Simulation summary

Q: What does r2SCAN give for rhombohedral CdO6PtSr3 (R-3c) (evaluated at temperature T = 300 K)?
A: The κ_L along a in a single 100 nm grain is 2.7 W/m·K, the phonon thermal conductivity in the b direction inside one 100 nm grain is 2.7 W/m·K and the phonon thermal conductivity in the c direction inside one 100 nm grain is 4.3 W/m·K.

Q: What does r2SCAN give for rhombohedral CuNSZr (R-3m) (evaluated at temperature T = 300 K)?
A: The κ_L along a in a single 100 nm grain is 3.0 W/m·K, the phonon thermal conductivity in the b direction inside one 100 nm grain is 3.0 W/m·K and the phonon thermal conductivity in the c direction inside one 100 nm grain is 1.6 W/m·K.

Task: estimate the r2SCAN+U result for Ba2CoGe2O7 (P-421m) (at 300 K).
Answer: κ_L along a in a single 100 nm grain 1.6 W/m·K, phonon thermal conductivity in the b direction inside one 100 nm grain 1.6 W/m·K and phonon thermal conductivity in the c direction inside one 100 nm grain 1.4 W/m·K

Q: What does r2SCAN+rVV10 give for BaEr2Se4 (Pnma) (at 600 K)?
A: The κ_L along a in a single 100 nm grain is 0.78 W/m·K, the phonon thermal conductivity in the b direction inside one 100 nm grain is 1.6 W/m·K and the phonon thermal conductivity in the c direction inside one 100 nm grain is 0.86 W/m·K.

Task: estimate the r2SCAN+rVV10 result for KGdGeS4 (P21) (at 600 K).
Answer: κ_L along a in a single 100 nm grain 0.73 W/m·K, phonon thermal conductivity in the b direction inside one 100 nm grain 0.61 W/m·K and phonon thermal conductivity in the c direction inside one 100 nm grain 0.36 W/m·K

Task: estimate the r2SCAN+U result for Ba3Fe3TaSi2O14 (P321) (at 300 K).
Answer: κ_L along a in a single 100 nm grain 1.3 W/m·K, phonon thermal conductivity in the b direction inside one 100 nm grain 1.3 W/m·K and phonon thermal conductivity in the c direction inside one 100 nm grain 2.1 W/m·K

Task: estimate the r2SCAN+rVV10 result for orthorhombic CaIn2Se4 (Cccm) (evaluated at temperature T = 300 K).
Answer: κ_L along a in a single 100 nm grain 1.6 W/m·K, phonon thermal conductivity in the b direction inside one 100 nm grain 0.74 W/m·K and phonon thermal conductivity in the c direction inside one 100 nm grain 0.68 W/m·K

Q: What does r2SCAN give for monoclinic F2In (C2/c) (evaluated at temperature T = 300 K)?
A: The κ_L along a in a single 100 nm grain is 0.84 W/m·K, the phonon thermal conductivity in the b direction inside one 100 nm grain is 0.89 W/m·K and the phonon thermal conductivity in the c direction inside one 100 nm grain is 1.1 W/m·K.

Q: What does r2SCAN+rVV10 give for BaSr3S4 (P4/mmm) (at 300 K)?
A: The κ_L along a in a single 100 nm grain is 4.3 W/m·K, the phonon thermal conductivity in the b direction inside one 100 nm grain is 4.3 W/m·K and the phonon thermal conductivity in the c direction inside one 100 nm grain is 2.7 W/m·K.

Q: What does r2SCAN give for MgZn2P2 (P-3m1) (at 300 K)?
A: The κ_L along a in a single 100 nm grain is 2.8 W/m·K, the phonon thermal conductivity in the b direction inside one 100 nm grain is 2.8 W/m·K and the phonon thermal conductivity in the c direction inside one 100 nm grain is 1.8 W/m·K.

Task: estimate the r2SCAN+U result for tetragonal CrFeMgO4 (P4122) (evaluated at temperature T = 600 K).
Answer: κ_L along a in a single 100 nm grain 6.4 W/m·K, phonon thermal conductivity in the b direction inside one 100 nm grain 6.4 W/m·K and phonon thermal conductivity in the c direction inside one 100 nm grain 7.0 W/m·K

Task: estimate the r2SCAN result for BaCr4S7 (P21/c) (at 300 K).
Answer: κ_L along a in a single 100 nm grain 1.1 W/m·K, phonon thermal conductivity in the b direction inside one 100 nm grain 0.95 W/m·K and phonon thermal conductivity in the c direction inside one 100 nm grain 1.8 W/m·K